Computed values

## HfTa2Nb2W12Os2 (Cmmm), neutral Nb vacancy
r²SCAN results
ΔM_tot per vacancy: 0.00 Bohr magnetons